Simulation summary

At the r2SCAN level, Fe2Pd3CuZn2Al4 (P-3m1, no. 164) shows a net moment of 0.0 μB/atom.